Computed values

Rh(CH₂CHCH₂)₃ + O → Rh(CH₂CHCH₂)₂(CH₂CHCH) + OH reaction with all species adsorbed on Rh(211) by r2SCAN+rVV10//rev-vdW-DF2 (remark: this method puts whole depositions too far uphill; the slab's lower magnetic state isn't used) -> reaction energy (each species adsorbed separately) -0.78 eV